Calculated properties

ordered PbSnSTe0.75Se0.25 in No. 8
functional: r2SCAN+rVV10
remark: doubtful: it includes the strain energy of another functional's geometry
mixing enthalpy with respect to R-3m PbSnSSe and R-3m PbSnSTe: 6.118 meV atom⁻¹